Computed values

Calculations on the 197Au Mössbauer resonance in orthorhombic Sn₂Au₄Y₃Si₂ (#71) with r2SCAN yield a Mössbauer quadrupole splitting of gold of -1.08 mm/s, a Vzz at the Au nucleus of -10.2 ×10²¹ V/m² and an asymmetry parameter η of the Au EFG tensor of 0.05.
Calculations on Se2S (P21) with HSE06+SOC yield a Seebeck coefficient S (undoped, DOS scattering, 900 K) of 354 uV/K.
With r2SCAN, we obtain for the 193Ir Mössbauer spectrum of Sr2Ir2In (C2/c) a Mössbauer quadrupole splitting of iridium of -1.91 mm/s, a Vzz at the Ir nucleus of -11.8 ×10²¹ V/m² and an asymmetry parameter η of the Ir EFG tensor of 0.55.
Calculations on triclinic C₂₆H₂₂Cl₂IrN₆ (#2) with r2SCAN+rVV10 yield a computed E_gap of 0.49 eV.